DFT results

We ran r2SCAN on the (0001) surface of Cu2HfP2 in P-3m1 (12.1 Å film) and found that its density of electronic states g(E) within roughly 0.2 eV on either side of the Fermi level is 0.140 states/eV per atom.
We ran PET-OMAD-S (machine-learned potential) on a neutral vacancy on the P sublattice (site 7 of 8) in TaNbMo2P4 in P3m1 (48-atom cell, chemical potentials of the pure elements) and found that its E_f is 3.7 eV.
When the (100) face of HfTiSi in P4/nmm (11.2 Å thick) is calculated with r²SCAN+SOC, the WF is 4.0 eV.
We ran r²SCAN+D3(BJ) on a neutral vacancy on the Sb sublattice in HSbS2 in P-1 (supercell of 32 atoms) and found that its maximum host-atom displacement is 1.172 Å.